First-principles data

1. initially clean Cu(111) with 18.2 S atoms added per nm², recoil ejection of S from the surface, kick along the outward normal to the S atom, which has 3 S-Cu bonds to the surface and is outermost, 0.66 nm² cell at 0 K: r2SCAN mean d_S-Cu to the surface prior to the kick 2.19 Å, Bader charge on the kicked S atom before the kick -0.59 e, mean Bader charge ⟨q_Cu⟩ of its bonding partners before the recoil 0.50 e